r²SCAN+rVV10 predicts that the reaction Hf(NMe2)4 → C8H23HfN4* + H* (by C-H scission; Hf(NMe2)4 = tetrakis(dimethylamido)hafnium) at a full inhibitor layer of trimethoxy(propyl)silane (bound by Si(nPr)(OMe)3 → SiC6H15O3* + ½ H2; 1.9 per nm²) on Ru(0001) (clean surface) (surface cell area 1.57 nm²) has a Bader charge of the reacting Ru atom at the transition state of 0.05 e, a Bader charge of the reacting C atom at the transition state of 0.31 e and a Bader charge of the reacting H atom at the transition state of -0.10 e.